WC gives beta-lutetium pyrosilicate (at 1.5 GPa) a CBM effective mass of 0.47 m0. rev-vdW-DF2 gives ordered In0.75Ga0.25S [P3m1] (same cell size and shape as In3GaSe4) a CBM effective mass of 0.15 m0. HSE gives SnHgLi2SSe3 [Cm] a CBM effective mass of 0.18 m0. r²SCAN predicts that MgPb2Se3 [Immm] (biaxially strained by +3% in the (001) plane) (remark: doubtful) has a CBM effective mass of 0.21 m0. N12 gives Ca2BiInS5 [Cmc21] (at 6 GPa) a CBM effective mass of 0.31 m0. GLLB-SC predicts that MgPb4SSe4 [I4/m] (at 3 GPa) has a CBM effective mass of 0.23 m0. vdW-DF-cx predicts that NaHCl2 [Pnnm] has a CBM effective mass of 0.43 m0. GGA-PBEsol predicts that sodium manganese dioxide [P2/c] has a CBM effective mass of 1.66 m0.